{"formula": "Rh", "case": "(111)-oriented surface, 10.9 Å slab", "xc": "GGA-PBEsol", "surface formation energy [J m⁻²]": 2.4}
{"formula": "hexagonal HfB2", "case": "(11-20)-oriented surface, 6.3 Å slab", "xc": "PET-OMAD-S (machine-learned potential)", "surface formation energy [J m⁻²]": 3.5}
{"formula": "hcp Pd", "case": "(10-10)-oriented surface, 4.8 Å slab", "lab value": "Pd (fcc, Fm-3m): mean surface energy = 2.1 J/m²", "xc": "revPBE", "surface formation energy [J m⁻²]": 1.1}
{"formula": "ordered Ge0.5Si0.5O2", "sg": "P-42_1m", "case": "(100)-oriented surface, 6.5 Å slab", "xc": "GGA-PBEsol", "remark": "doubtful: it includes the strain energy of another functional's geometry", "surface formation energy [J m⁻²]": 1.2}
{"formula": "NbMn", "sg": "Cmmm", "case": "(010)-oriented surface, 9.0 Å slab", "xc": "GGA-PBE", "surface formation energy [J m⁻²]": 1.9}
{"formula": "TaNb2N3", "sg": "P-6m2", "case": "(11-20)-oriented surface, 4.4 Å slab", "xc": "GGA-PBEsol", "surface formation energy [J m⁻²]": 3.3}
{"formula": "TiO2-II", "case": "(001)-oriented surface, 9.8 Å slab", "lab value": "TiO2 (rutile, P42/mnm): mean surface energy = 2.2 J/m² (surface enthalpy)", "xc": "r²SCAN", "remark": "doubtful: it includes the strain energy of another functional's geometry", "surface formation energy [J m⁻²]": 1.3}
{"formula": "ZrGeTe", "sg": "P4/nmm", "case": "(100)-oriented surface, 15.5 Å slab", "xc": "LAK", "remark": "doubtful: it includes the strain energy of another functional's geometry", "surface formation energy [J m⁻²]": 1.0}
{"formula": "BaCo2As2", "sg": "I4/mmm", "case": "(101) surface, 3.7 Å film", "xc": "WC", "remark": "doubtful: it includes the strain energy of another functional's geometry", "surface formation energy [J m⁻²]": 1.2}
{"formula": "ordered Mg0.25Zn0.75O", "sg": "P3m1", "case": "(11-20)-oriented surface, 6.5 Å slab", "xc": "PET-OMAD-S (machine-learned potential)", "surface formation energy [J m⁻²]": 1.1}
{"formula": "PdBiSb", "sg": "P-1", "case": "(001)-oriented surface, 6.3 Å slab", "xc": "GGA-PBE", "surface formation energy [J m⁻²]": 0.3}
{"formula": "RuCuAl4", "sg": "R-3m", "case": "(11-20)-oriented surface, 8.2 Å slab", "xc": "SevenNet-l3i5 (machine-learned potential)", "surface formation energy [J m⁻²]": 1.3}
{"formula": "ordered Sc0.8In0.2N", "sg": "C2/m", "case": "(100)-oriented surface, 4.6 Å slab", "xc": "LDA", "remark": "doubtful: it includes the strain energy of another functional's geometry", "surface formation energy [J m⁻²]": 3.5}
{"formula": "B20 PtAl", "sg": "P2_13", "case": "(001)-oriented surface, 7.4 Å slab", "xc": "PET-MAD-S 1.6 (machine-learned potential)", "surface formation energy [J m⁻²]": 1.6}
{"formula": "trigonal Te", "sg": "P3121", "case": "(0001) surface, 9.9 Å film", "xc": "MACE-MPA-0 (machine-learned potential)", "remark": "doubtful", "surface formation energy [J m⁻²]": 0.3}
{"formula": "Hf2ZrC3", "sg": "P-3m1", "case": "(10-10)-oriented surface, 8.5 Å slab", "xc": "PET-OMAD-S (machine-learned potential)", "surface formation energy [J m⁻²]": 3.9}
{"formula": "CaPd2As2", "sg": "I4/mmm", "case": "(100)-oriented surface, 8.7 Å slab", "xc": "GGA-PBE", "surface formation energy [J m⁻²]": 0.7}
{"formula": "ε-HfH2", "sg": "I4/mmm", "case": "(100)-oriented surface, 3.5 Å slab", "xc": "PET-MAD-S 1.6 (machine-learned potential)", "surface formation energy [J m⁻²]": 1.6}
{"formula": "Na2PdC2", "sg": "P-3m1", "case": "(11-20)-oriented surface, 4.5 Å slab", "xc": "PET-OMat-S+D3(BJ) (machine-learned potential)", "surface formation energy [J m⁻²]": 0.6}
{"formula": "O1-LiTiS2", "case": "(10-10)-oriented surface, 11.7 Å slab", "xc": "GGA-PBE", "remark": "doubtful: it includes the strain energy of another functional's geometry", "surface formation energy [J m⁻²]": 0.5}
{"formula": "SnGe2STe2", "sg": "Cm", "case": "(010)-oriented surface, 4.2 Å slab", "xc": "PET-MAD-S 1.6 (machine-learned potential)", "surface formation energy [J m⁻²]": 0.2}
{"formula": "Al2GeSiO7", "sg": "Cm", "case": "(010)-oriented surface, 3.9 Å slab", "xc": "GGA-PBEsol", "remark": "doubtful: the cell's symmetry or starting geometry may have kept it from a lower structure", "surface formation energy [J m⁻²]": 2.2}
{"formula": "NiSi", "sg": "Pmmn", "case": "(010)-oriented surface, 4.9 Å slab", "xc": "PET-OMat-S (machine-learned potential)", "surface formation energy [J m⁻²]": 1.7}
{"formula": "BaNCSCl", "sg": "P2_1/m", "case": "(010)-oriented surface, 4.6 Å slab", "xc": "PBEsol+D3", "remark": "doubtful: it includes the strain energy of another functional's geometry", "surface formation energy [J m⁻²]": 0.3}
{"formula": "Hf5NbC6", "sg": "C2/m", "case": "(010)-oriented surface, 14.7 Å slab", "xc": "PW91", "remark": "doubtful: it includes the strain energy of another functional's geometry", "surface formation energy [J m⁻²]": 3.6}
{"formula": "NaCl", "case": "(110)-oriented surface, 18.1 Å slab", "lab value": "NaCl (Fm-3m): surface energy = 0.3 J/m² (in air, splitting)", "xc": "PET-OMat-S (machine-learned potential)", "surface formation energy [J m⁻²]": 0.3}
{"formula": "Ta2CuAl", "sg": "Pmmm", "case": "(110)-oriented surface, 4.6 Å slab", "xc": "PET-MAD-S 1.6 (machine-learned potential)", "surface formation energy [J m⁻²]": 2.1}
{"formula": "MoAs2", "sg": "C2/m", "case": "(100)-oriented surface, 7.9 Å slab", "xc": "r²SCAN", "remark": "doubtful: it includes the strain energy of another functional's geometry", "surface formation energy [J m⁻²]": 1.2}
{"formula": "YPbPS", "sg": "P4/mmm", "case": "(110) surface, 8.7 Å film", "xc": "PET-OMat-S (machine-learned potential)", "surface formation energy [J m⁻²]": 0.4}
{"formula": "rock-salt ZnO", "sg": "Fm-3m", "case": "(001) surface, 14.9 Å film", "xc": "rigid-ion Morse (force field)", "surface formation energy [J m⁻²]": 1.0}
{"formula": "CrCo", "sg": "P4/mmm", "case": "(110) surface, 5.2 Å film", "xc": "GGA-PBE", "remark": "doubtful: it includes the strain energy of another functional's geometry", "surface formation energy [J m⁻²]": 3.3}
{"formula": "Co2NiSi6", "sg": "Immm", "case": "(100)-oriented surface, 3.8 Å slab", "xc": "vdW-DF-cx", "remark": "doubtful: it includes the strain energy of another functional's geometry", "surface formation energy [J m⁻²]": 2.0}